RPBE on r²SCAN+rVV10 geometries predicts that Na single atom on freestanding graphene with a one-hexagon pore whose 6 edge atoms are singly passivated by H (remark: the same calculation in r2SCAN+rVV10 missed its lab check) has a binding energy (at its deepest site, against the free atom, positive if bound) of 0.38 eV, an energy relative to the free atom (at the transition state for passing through) of 0.53 eV, an energy relative to an adatom on the pristine sheet (at its deepest site) of 0.06 eV and an energy relative to an adatom on the pristine sheet (at the transition state for passing through) of 0.97 eV. RPBE+D4 predicts that diffusion of the Si vacancy along the coincidence interface of Pnma NiSi(010) with two sheets of graphene (4:21 coincidence cell, 12.6° rotation, graphene strained 2.4% and 1%) (remark: the same calculation in r2SCAN missed its lab check; an idealized interface; its dispersion energy is unsure) has a migration barrier in the easiest direction minus the bulk's of 0.49 eV and a migration barrier in the easiest direction minus the bulk's, plus the segregation energy of -0.93 eV. RPBE//rev-vdW-DF2 gives the reaction cyclo[CH(SiI)CHCHCHCH]* → cyclo[CH(Si)CHCHCHCH]* + I* on Si-terminated tetragonal MoSi2(112) (remark: close to its periodic image, so may depend on the cell's size; the saddle is mainly another motion than the bond's breaking) an activation barrier from the adsorbed reactant of 0.57 eV. ωB97X-D3(BJ) gives gaseous SiCl3(dmp)⁻ (doublet, anion of: trichloro(3-dimethylaminopropyl)silane) a highest Hirshfeld spin population on one Cl atom of 0.15 and a Hirshfeld spin population on the 3-dimethylaminopropyl ligand of 0.09. r²SCAN (VASP) predicts that Sb_Ga at the (110) APB in GaAs [F-43m] (with an in-plane translation away from the ideal structure, q = 0) (remark: not checked against measurements; the reference site may not be converged) has a segregation energy (on the site nearest the fault plane, negative if bound) of -0.495 eV. DFT-r2SCAN gives an O atom (bonded to 1 In and 2 Ga; 2.76 Å from the defect) at an O vacancy holding two H (charge 0; as two H on metals; the missing O was bonded to 2 In and 1 Ga; nearest metals In at 2.0 Å, Ga at 2.0 Å, In at 2.9 Å, Ga at 3.6 Å and Ga at 3.9 Å) in amorphous InGaZnO4 (remark: not checked against measurements; a learned potential made the glass; includes a lasting rearrangement of the glass; with the core hole its sign may differ) an initial-state O 1s binding-energy shift (relative to its element's mean in the defect-free film) of -0.24 eV and an initial-state O 1s binding-energy shift (relative to the same atom without the defect) of -0.24 eV. DFT-r2SCAN gives an O atom (bonded to 1 In and 2 Zn; 2.68 Å from the defect) at an O vacancy holding one H (charge -1; as H on metal; the missing O was bonded to 2 In and 2 Zn; nearest metals Zn at 1.8 Å, In at 2.0 Å, In at 2.3 Å, Zn at 2.4 Å and Zn at 3.3 Å) in amorphous oxide of In and Zn in the atomic ratio 1:3 (remark: not checked against measurements; a learned potential made the glass; it may ionize in a larger cell; metals trap two of the electrons, and in HSE06 such forms are almost never as stable as charge +1; without the cell's charged background, about 0.2 eV higher per unit of positive charge; with the core hole its sign may differ) an initial-state O 1s binding-energy shift (relative to its element's mean in the defect-free film) of -0.30 eV and an initial-state O 1s binding-energy shift (relative to the same atom without the defect) of -0.16 eV. rev-vdW-DF2//r²SCAN+rVV10 gives adsorbed H2O on rutile TiO2(110) after fluorination to 5.2 terminal plus 5.2 bridging F per nm² (intact molecule, surface coverage 0.87 nm^-2) (remark: not checked against measurements; depends on the slab's thickness; the surface is metastable, as it has a lower form) an adsorption energy (negative if bound) of -0.40 eV. LC-ωPBE gives a trivalent silicon defect bonded to three carbon atoms near the interface of SiO2 on the polar faces of 4H-SiC (0.8 Å into the 4H-SiC from interface 1, the Si face, (0001), of 4H-SiC against SiO2, total charge 0, reaction: Si• + NH3 → Si-NH2 + H) (remark: one path at one site in one model; an end point may not be fully relaxed; the path dips below its start; not checked against measurements) an energy of the initial state relative to the neutral dangling bond alone and NH3 in the gas of 0.37 eV. DFT-r2SCAN predicts that an In atom (bonded to 5 O; 2.49 Å from the defect) at interstitial H (charge -1; as a hydroxyl; nearest metals Ga at 2.4 Å, In at 2.5 Å, In at 2.8 Å, Ga at 2.9 Å and Ga at 3.0 Å) in amorphous oxide of In and Ga in the atomic ratio 1:2 (remark: such values missed their lab check, which had only other elements; a learned potential made the glass; it may ionize in a larger cell; metals trap two of the electrons, and in HSE06 such forms are almost never as stable as charge +1) has a quadrupole coupling C_Q of ¹¹⁵In of -339 MHz and a field-gradient asymmetry η of 0.66. DD-RSH-CAM gives P on the Mo site (PMo) in α-MoTe2 (remark: this method missed its lab check on levels) a zero phonon line (hole capture at charge -1) of 0.63 eV, a relaxation energy (hole capture at charge -1) of 0.08 eV, an emission peak if radiative (hole capture at charge -1) of 0.55 eV and an emission width at 300 K (hole capture at charge -1) of 0.15 eV. RPBE ΔSCF on r²SCAN+rVV10 geometries gives a surface Rh atom (bonded to 9 Rh, and to F of the adsorbate; 0.1 Å above the adsorbate-free surface's top heavy atom; one of 3 alike) beside intact adsorbed WF6 on bare (111)-oriented rhodium surface (surface coverage 1.01 nm⁻²) (remark: its lab check passed, but had no case like this) a core-level Rh 3d5/2 binding energy (from the Fermi level, calibrated to one measured line) of 306.95 eV and a core-level Rh 3d5/2 binding-energy shift (relative to the substrate's own line) of -0.27 eV.